Task: estimate the HSE06 (partly with r2SCAN force constants) + T-matrix and Boltzmann transport result for a Sb-for-In substitution in indium arsenide (charge +2, no free-carrier scattering, 1e20 defects/cm³) (remark: the same calculation in r2SCAN missed its lab check on dopants that give free carriers; the defect's scattering is probably a little low).
Answer: ⟨τph-def⁻¹⟩ at 0.5 THz (IFC perturbation only) 0.012 ns⁻¹, ⟨τph-def⁻¹⟩ at 1 THz (IFC perturbation only) 0.33 ns⁻¹, ⟨τph-def⁻¹⟩ at 1.5 THz (IFC perturbation only) 20 ns⁻¹ and ⟨τph-def⁻¹⟩ at 2 THz (IFC perturbation only) 40 ns⁻¹

Q: What does r2SCAN + T-matrix and Boltzmann transport give for a P-for-N substitution in aluminum nitride (charge +1, 1 unpaired electron, no free-carrier scattering, 1e20 defects/cm³) (remark: this method missed its lab check on dopants that give free carriers; the defect's scattering is probably a little low; leaves out scattering by the defect's spin or reorientation)?
A: The ⟨τph-def⁻¹⟩ at 2 THz (IFC perturbation only) is 6.6 ns⁻¹, the ⟨τph-def⁻¹⟩ at 3 THz (IFC perturbation only) is 51 ns⁻¹, the ⟨τph-def⁻¹⟩ at 4 THz (IFC perturbation only) is 260 ns⁻¹, the ⟨τph-def⁻¹⟩ at 6 THz (IFC perturbation only) is 200 ns⁻¹, the ⟨τph-def⁻¹⟩ at 8 THz (IFC perturbation only) is 150 ns⁻¹ and the ⟨τph-def⁻¹⟩ at 12 THz (IFC perturbation only) is 140 ns⁻¹.

Task: estimate the HSE06 (partly with r2SCAN force constants) + T-matrix and Boltzmann transport result for Sn on Zn's site in zinc-blende ZnSe [F-43m] (charge +2, no free-carrier scattering, 1e20 defects/cm³) (remark: the same calculation in r2SCAN missed its lab check on dopants that give free carriers; the defect's scattering is probably a little low; the change in the bonds probably reaches beyond the atoms calculated).
Answer: ⟨τph-def⁻¹⟩ at 0.5 THz (IFC perturbation only) 0.026 ns⁻¹, ⟨τph-def⁻¹⟩ at 1 THz (IFC perturbation only) 0.50 ns⁻¹, ⟨τph-def⁻¹⟩ at 1.5 THz (IFC perturbation only) 6.0 ns⁻¹, ⟨τph-def⁻¹⟩ at 2 THz (IFC perturbation only) 56 ns⁻¹ and ⟨τph-def⁻¹⟩ at 3 THz (IFC perturbation only) 27 ns⁻¹

Q: What does r2SCAN + T-matrix and Boltzmann transport give for a Hf-for-C substitution in zinc-blende silicon carbide (neutral, Hf relaxed off the site, like an interstitial beside a vacancy, 1e20 defects/cm³) (remark: this method missed its lab check)?
A: The ⟨τph-def⁻¹⟩ at 2 THz (IFC perturbation only) is 0.52 ns⁻¹, the ⟨τph-def⁻¹⟩ at 3 THz (IFC perturbation only) is 3.8 ns⁻¹, the ⟨τph-def⁻¹⟩ at 4 THz (IFC perturbation only) is 34 ns⁻¹, the ⟨τph-def⁻¹⟩ at 6 THz (IFC perturbation only) is 110 ns⁻¹, the ⟨τph-def⁻¹⟩ at 8 THz (IFC perturbation only) is 190 ns⁻¹ and the ⟨τph-def⁻¹⟩ at 12 THz (IFC perturbation only) is 160 ns⁻¹.

Q: What does r2SCAN + T-matrix and Boltzmann transport give for O on C's site in C [Fd-3m] (charge +2, no free-carrier scattering, 1e20 defects/cm³) (remark: this method missed its lab check on dopants that give free carriers)?
A: The ⟨τph-def⁻¹⟩ at 4 THz (IFC perturbation only) is 2.0 ns⁻¹, the ⟨τph-def⁻¹⟩ at 6 THz (IFC perturbation only) is 21 ns⁻¹, the ⟨τph-def⁻¹⟩ at 8 THz (IFC perturbation only) is 370 ns⁻¹, the ⟨τph-def⁻¹⟩ at 12 THz (IFC perturbation only) is 77 ns⁻¹, the ⟨τph-def⁻¹⟩ at 16 THz (IFC perturbation only) is 40 ns⁻¹ and the ⟨τph-def⁻¹⟩ at 24 THz (IFC perturbation only) is 67 ns⁻¹.

Task: estimate the PBEsol (partly with r2SCAN force constants) + T-matrix and Boltzmann transport result for a Li-for-In substitution in indium gallium zinc oxide [R3m, no. 160] (ordered model, charge -2, no free-carrier scattering, 1e20 defects/cm³) (remark: the same calculation in r2SCAN missed its lab check on dopants that give free carriers; the defect's scattering is probably a little low; the real, disordered material conducts heat much less well; rough, as an atom is too loosely held to be harmonic).
Answer: ⟨τph-def⁻¹⟩ at 0.5 THz (IFC perturbation only) 0.083 ns⁻¹, ⟨τph-def⁻¹⟩ at 1 THz (IFC perturbation only) 1.4 ns⁻¹, ⟨τph-def⁻¹⟩ at 1.5 THz (IFC perturbation only) 43 ns⁻¹, ⟨τph-def⁻¹⟩ at 2 THz (IFC perturbation only) 24 ns⁻¹, ⟨τph-def⁻¹⟩ at 3 THz (IFC perturbation only) 62 ns⁻¹ and ⟨τph-def⁻¹⟩ at 4 THz (IFC perturbation only) 80 ns⁻¹

Task: estimate the PBEsol (partly with r2SCAN force constants) + T-matrix and Boltzmann transport result for interstitial H in zinc-blende GeSi [F-43m] (ordered model, charge +1, no free-carrier scattering, 1e20 defects/cm³) (remark: the same calculation in r2SCAN missed its lab check on dopants that give free carriers; the real, disordered material conducts heat much less well; rough, as an atom is too loosely held to be harmonic).
Answer: ⟨τph-def⁻¹⟩ at 0.5 THz (IFC perturbation only) 0.0032 ns⁻¹, ⟨τph-def⁻¹⟩ at 1 THz (IFC perturbation only) 0.067 ns⁻¹, ⟨τph-def⁻¹⟩ at 1.5 THz (IFC perturbation only) 1.4 ns⁻¹, ⟨τph-def⁻¹⟩ at 2 THz (IFC perturbation only) 94 ns⁻¹, ⟨τph-def⁻¹⟩ at 3 THz (IFC perturbation only) 34 ns⁻¹ and ⟨τph-def⁻¹⟩ at 4 THz (IFC perturbation only) 17 ns⁻¹

Task: estimate the HSE06 (partly with r2SCAN force constants) + T-matrix and Boltzmann transport result for a K-for-Ga substitution in gallium arsenide (charge -2, K relaxed off the site, no free-carrier scattering, 1e20 defects/cm³) (remark: the same calculation in r2SCAN missed its lab check on dopants that give free carriers; the defect's scattering is probably a little low; from a small supercell, whose images affect the defect strongly; rough, as an atom is too loosely held to be harmonic).
Answer: ⟨τph-def⁻¹⟩ at 0.5 THz (IFC perturbation only) 0.23 ns⁻¹, ⟨τph-def⁻¹⟩ at 1 THz (IFC perturbation only) 45 ns⁻¹, ⟨τph-def⁻¹⟩ at 1.5 THz (IFC perturbation only) 54 ns⁻¹, ⟨τph-def⁻¹⟩ at 2 THz (IFC perturbation only) 100 ns⁻¹, ⟨τph-def⁻¹⟩ at 3 THz (IFC perturbation only) 78 ns⁻¹ and ⟨τph-def⁻¹⟩ at 4 THz (IFC perturbation only) 32 ns⁻¹

Task: estimate the r2SCAN + T-matrix and Boltzmann transport result for a F-for-O substitution in baddeleyite (zirconia) (threefold O site, charge +1, no free-carrier scattering, 1e20 defects/cm³) (remark: this method missed its lab check on dopants that give free carriers; the defect's scattering is probably a little low; the host's anharmonic force constants fit less well than usual).
Answer: ⟨τph-def⁻¹⟩ at 1.5 THz (IFC perturbation only) 0.20 ns⁻¹, ⟨τph-def⁻¹⟩ at 2 THz (IFC perturbation only) 0.61 ns⁻¹, ⟨τph-def⁻¹⟩ at 3 THz (IFC perturbation only) 4.6 ns⁻¹, ⟨τph-def⁻¹⟩ at 4 THz (IFC perturbation only) 18 ns⁻¹, ⟨τph-def⁻¹⟩ at 6 THz (IFC perturbation only) 41 ns⁻¹ and ⟨τph-def⁻¹⟩ at 8 THz (IFC perturbation only) 43 ns⁻¹

Q: What does HSE06 (partly with r2SCAN force constants) + T-matrix and Boltzmann transport give for Sb on Si's site in β-Si3N4 [P63/m] (charge +1, no free-carrier scattering, 1e20 defects/cm³) (remark: the same calculation in r2SCAN missed its lab check on dopants that give free carriers; the defect's scattering is probably a little low; this method makes the pure crystal's conductivity far too high)?
A: The ⟨τph-def⁻¹⟩ at 2 THz (IFC perturbation only) is 0.24 ns⁻¹, the ⟨τph-def⁻¹⟩ at 3 THz (IFC perturbation only) is 3.6 ns⁻¹, the ⟨τph-def⁻¹⟩ at 4 THz (IFC perturbation only) is 5.5 ns⁻¹, the ⟨τph-def⁻¹⟩ at 6 THz (IFC perturbation only) is 40 ns⁻¹, the ⟨τph-def⁻¹⟩ at 8 THz (IFC perturbation only) is 93 ns⁻¹ and the ⟨τph-def⁻¹⟩ at 12 THz (IFC perturbation only) is 91 ns⁻¹.

Q: What does r2SCAN + T-matrix and Boltzmann transport give for Ba on Mg's site in MgO [Fm-3m] (neutral, 1e20 defects/cm³) (remark: this method missed its lab check)?
A: The ⟨τph-def⁻¹⟩ at 2 THz (IFC perturbation only) is 0.72 ns⁻¹, the ⟨τph-def⁻¹⟩ at 3 THz (IFC perturbation only) is 4.5 ns⁻¹, the ⟨τph-def⁻¹⟩ at 4 THz (IFC perturbation only) is 25 ns⁻¹, the ⟨τph-def⁻¹⟩ at 6 THz (IFC perturbation only) is 200 ns⁻¹, the ⟨τph-def⁻¹⟩ at 8 THz (IFC perturbation only) is 180 ns⁻¹ and the ⟨τph-def⁻¹⟩ at 12 THz (IFC perturbation only) is 240 ns⁻¹.

Q: What does HSE06 (partly with r2SCAN force constants) + T-matrix and Boltzmann transport give for interstitial O in cubic boron arsenide (neutral, 1e20 defects/cm³) (remark: the same calculation in r2SCAN missed its lab check; from a small supercell, whose images affect the defect strongly; rough, as an atom is too loosely held to be harmonic)?
A: The ⟨τph-def⁻¹⟩ at 1.5 THz (IFC perturbation only) is 0.064 ns⁻¹, the ⟨τph-def⁻¹⟩ at 2 THz (IFC perturbation only) is 1.3 ns⁻¹, the ⟨τph-def⁻¹⟩ at 3 THz (IFC perturbation only) is 13 ns⁻¹, the ⟨τph-def⁻¹⟩ at 4 THz (IFC perturbation only) is 21 ns⁻¹, the ⟨τph-def⁻¹⟩ at 6 THz (IFC perturbation only) is 38 ns⁻¹ and the ⟨τph-def⁻¹⟩ at 8 THz (IFC perturbation only) is 32 ns⁻¹.

Q: What does PBEsol (partly with r2SCAN force constants) + T-matrix and Boltzmann transport give for a Si-for-P substitution in zinc-blende aluminum phosphide (charge -1, no free-carrier scattering, 1e20 defects/cm³) (remark: the same calculation in r2SCAN missed its lab check on dopants that give free carriers; the defect's scattering is probably a little low; the change in the bonds probably reaches beyond the atoms calculated)?
A: The ⟨τph-def⁻¹⟩ at 1 THz (IFC perturbation only) is 0.025 ns⁻¹, the ⟨τph-def⁻¹⟩ at 1.5 THz (IFC perturbation only) is 0.14 ns⁻¹, the ⟨τph-def⁻¹⟩ at 2 THz (IFC perturbation only) is 0.56 ns⁻¹, the ⟨τph-def⁻¹⟩ at 3 THz (IFC perturbation only) is 15 ns⁻¹, the ⟨τph-def⁻¹⟩ at 4 THz (IFC perturbation only) is 52 ns⁻¹ and the ⟨τph-def⁻¹⟩ at 6 THz (IFC perturbation only) is 36 ns⁻¹.

Q: What does HSE06 (partly with r2SCAN force constants) + T-matrix and Boltzmann transport give for a Ga-for-In substitution in bixbyite indium oxide [Ia-3, no. 206] (S6-symmetric In site, charge +2, no free-carrier scattering, 1e20 defects/cm³) (remark: the same calculation in r2SCAN missed its lab check on dopants that give free carriers; the defect's scattering is probably a little low; rough, as an atom is too loosely held to be harmonic)?
A: The ⟨τph-def⁻¹⟩ at 0.5 THz (IFC perturbation only) is 0.17 ns⁻¹, the ⟨τph-def⁻¹⟩ at 1 THz (IFC perturbation only) is 3.0 ns⁻¹, the ⟨τph-def⁻¹⟩ at 1.5 THz (IFC perturbation only) is 19 ns⁻¹, the ⟨τph-def⁻¹⟩ at 2 THz (IFC perturbation only) is 82 ns⁻¹, the ⟨τph-def⁻¹⟩ at 3 THz (IFC perturbation only) is 140 ns⁻¹ and the ⟨τph-def⁻¹⟩ at 4 THz (IFC perturbation only) is 120 ns⁻¹.

Q: What does PBEsol (partly with r2SCAN force constants) + T-matrix and Boltzmann transport give for a Be-for-Zn substitution in zinc oxide (neutral, 1e20 defects/cm³) (remark: the same calculation in r2SCAN missed its lab check; the longest shear waves are probably too slow)?
A: The ⟨τph-def⁻¹⟩ at 0.5 THz (IFC perturbation only) is 0.036 ns⁻¹ and the ⟨τph-def⁻¹⟩ at 1 THz (IFC perturbation only) is 0.39 ns⁻¹.

Q: What does PBEsol (partly with r2SCAN force constants) + T-matrix and Boltzmann transport give for interstitial N in silicon (charge +1, no free-carrier scattering, 1e20 defects/cm³) (remark: the same calculation in r2SCAN missed its lab check on dopants that give free carriers; from a small supercell, whose images affect the defect strongly; rough, as an atom is too loosely held to be harmonic)?
A: The ⟨τph-def⁻¹⟩ at 1 THz (IFC perturbation only) is 1.1 ns⁻¹, the ⟨τph-def⁻¹⟩ at 1.5 THz (IFC perturbation only) is 18 ns⁻¹, the ⟨τph-def⁻¹⟩ at 2 THz (IFC perturbation only) is 240 ns⁻¹, the ⟨τph-def⁻¹⟩ at 3 THz (IFC perturbation only) is 83 ns⁻¹, the ⟨τph-def⁻¹⟩ at 4 THz (IFC perturbation only) is 92 ns⁻¹ and the ⟨τph-def⁻¹⟩ at 6 THz (IFC perturbation only) is 97 ns⁻¹.

Q: What does PBEsol (partly with r2SCAN force constants) + T-matrix and Boltzmann transport give for a F-for-O substitution in m-hafnium oxide (threefold O site, charge +1, no free-carrier scattering, 1e20 defects/cm³) (remark: the same calculation in r2SCAN missed its lab check on dopants that give free carriers; the defect's scattering is probably a little low; the host's anharmonic force constants fit less well than usual)?
A: The ⟨τph-def⁻¹⟩ at 1.5 THz (IFC perturbation only) is 0.36 ns⁻¹, the ⟨τph-def⁻¹⟩ at 2 THz (IFC perturbation only) is 1.2 ns⁻¹, the ⟨τph-def⁻¹⟩ at 3 THz (IFC perturbation only) is 7.5 ns⁻¹, the ⟨τph-def⁻¹⟩ at 4 THz (IFC perturbation only) is 18 ns⁻¹, the ⟨τph-def⁻¹⟩ at 6 THz (IFC perturbation only) is 27 ns⁻¹ and the ⟨τph-def⁻¹⟩ at 8 THz (IFC perturbation only) is 42 ns⁻¹.

Q: What does HSE06 (partly with r2SCAN force constants) + T-matrix and Boltzmann transport give for a Nb-for-Al substitution in sapphire (alumina) (charge -1, 3 unpaired electrons, no free-carrier scattering, 1e20 defects/cm³) (remark: the same calculation in r2SCAN missed its lab check on dopants that give free carriers; the defect's scattering is probably a little low; leaves out scattering by the defect's spin or reorientation)?
A: The ⟨τph-def⁻¹⟩ at 2 THz (IFC perturbation only) is 0.82 ns⁻¹, the ⟨τph-def⁻¹⟩ at 3 THz (IFC perturbation only) is 4.3 ns⁻¹, the ⟨τph-def⁻¹⟩ at 4 THz (IFC perturbation only) is 14 ns⁻¹, the ⟨τph-def⁻¹⟩ at 6 THz (IFC perturbation only) is 82 ns⁻¹, the ⟨τph-def⁻¹⟩ at 8 THz (IFC perturbation only) is 110 ns⁻¹ and the ⟨τph-def⁻¹⟩ at 12 THz (IFC perturbation only) is 160 ns⁻¹.

Q: What does PBEsol (partly with r2SCAN force constants) + T-matrix and Boltzmann transport give for a C-for-Be substitution in wurtzite beryllium oxide (charge +2, no free-carrier scattering, 1e20 defects/cm³) (remark: the same calculation in r2SCAN missed its lab check on dopants that give free carriers; the defect's scattering is probably a little low)?
A: The ⟨τph-def⁻¹⟩ at 3 THz (IFC perturbation only) is 0.20 ns⁻¹, the ⟨τph-def⁻¹⟩ at 4 THz (IFC perturbation only) is 0.74 ns⁻¹, the ⟨τph-def⁻¹⟩ at 6 THz (IFC perturbation only) is 6.0 ns⁻¹, the ⟨τph-def⁻¹⟩ at 8 THz (IFC perturbation only) is 34 ns⁻¹, the ⟨τph-def⁻¹⟩ at 12 THz (IFC perturbation only) is 150 ns⁻¹ and the ⟨τph-def⁻¹⟩ at 16 THz (IFC perturbation only) is 220 ns⁻¹.

Q: What does PBEsol (partly with r2SCAN force constants) + T-matrix and Boltzmann transport give for a Cr-for-Ga substitution in β-gallium oxide [C2/m, no. 12] (octahedral Ga site, neutral, 3 unpaired electrons, 1e20 defects/cm³) (remark: the same calculation in r2SCAN missed its lab check; leaves out scattering by the defect's spin or reorientation)?
A: The ⟨τph-def⁻¹⟩ at 1.5 THz (IFC perturbation only) is 0.16 ns⁻¹, the ⟨τph-def⁻¹⟩ at 2 THz (IFC perturbation only) is 0.70 ns⁻¹, the ⟨τph-def⁻¹⟩ at 3 THz (IFC perturbation only) is 2.9 ns⁻¹, the ⟨τph-def⁻¹⟩ at 4 THz (IFC perturbation only) is 15 ns⁻¹ and the ⟨τph-def⁻¹⟩ at 6 THz (IFC perturbation only) is 19 ns⁻¹.

Q: What does HSE06 (partly with r2SCAN force constants) + T-matrix and Boltzmann transport give for a Si-for-In substitution in indium phosphide (charge +1, no free-carrier scattering, 1e20 defects/cm³) (remark: the same calculation in r2SCAN missed its lab check on dopants that give free carriers; the defect's scattering is probably a little low)?
A: The ⟨τph-def⁻¹⟩ at 0.5 THz (IFC perturbation only) is 0.012 ns⁻¹, the ⟨τph-def⁻¹⟩ at 1 THz (IFC perturbation only) is 0.27 ns⁻¹, the ⟨τph-def⁻¹⟩ at 1.5 THz (IFC perturbation only) is 3.5 ns⁻¹, the ⟨τph-def⁻¹⟩ at 2 THz (IFC perturbation only) is 20 ns⁻¹ and the ⟨τph-def⁻¹⟩ at 3 THz (IFC perturbation only) is 60 ns⁻¹.

Task: estimate the HSE06 (partly with r2SCAN force constants) + T-matrix and Boltzmann transport result for interstitial H in BN [F-43m] (charge +1, no free-carrier scattering, 1e20 defects/cm³) (remark: the same calculation in r2SCAN missed its lab check on dopants that give free carriers; the defect's scattering is probably a little low; from a small supercell, whose images affect the defect strongly; rough, as an atom is too loosely held to be harmonic).
Answer: ⟨τph-def⁻¹⟩ at 3 THz (IFC perturbation only) 0.26 ns⁻¹, ⟨τph-def⁻¹⟩ at 4 THz (IFC perturbation only) 0.97 ns⁻¹, ⟨τph-def⁻¹⟩ at 6 THz (IFC perturbation only) 9.4 ns⁻¹, ⟨τph-def⁻¹⟩ at 8 THz (IFC perturbation only) 110 ns⁻¹, ⟨τph-def⁻¹⟩ at 12 THz (IFC perturbation only) 58 ns⁻¹ and ⟨τph-def⁻¹⟩ at 16 THz (IFC perturbation only) 52 ns⁻¹

Q: What does HSE06 (partly with r2SCAN force constants) + T-matrix and Boltzmann transport give for a Mg-for-B substitution in zinc-blende boron phosphide (charge -1, no free-carrier scattering, 1e20 defects/cm³) (remark: the same calculation in r2SCAN missed its lab check on dopants that give free carriers)?
A: The ⟨τph-def⁻¹⟩ at 1.5 THz (IFC perturbation only) is 0.14 ns⁻¹, the ⟨τph-def⁻¹⟩ at 2 THz (IFC perturbation only) is 0.47 ns⁻¹, the ⟨τph-def⁻¹⟩ at 3 THz (IFC perturbation only) is 2.9 ns⁻¹, the ⟨τph-def⁻¹⟩ at 4 THz (IFC perturbation only) is 18 ns⁻¹, the ⟨τph-def⁻¹⟩ at 6 THz (IFC perturbation only) is 110 ns⁻¹ and the ⟨τph-def⁻¹⟩ at 8 THz (IFC perturbation only) is 160 ns⁻¹.